DFT results

NiAl [#221], Cr atom occupying a Ni lattice site / RPBE on r²SCAN geometries (remark: not checked against measurements) / defect formation energy of dissolved Cr, chemical potentials fixed by bulk Cr and bulk Ni 1.61 eV